Simulation summary

Within r²SCAN+rVV10//rev-vdW-DF2, gaseous ZnC19H37N3 in the saturated vapor over solid Zn2(C17H32N3)2(Et)2 (C17H32N3 has SMILES CCN(CC)C(=NC1CCCCC1)[N-]C1CCCCC1) (molecular crystal, space group P-1) (remark: the same calculation in rev-vdW-DF2 missed its lab check on differences between like compounds; melting and decomposition are ignored; a very soft mode may overstate the entropy and pressure) is found to have a mole fraction at T(P_vap = 1 Torr) of 1.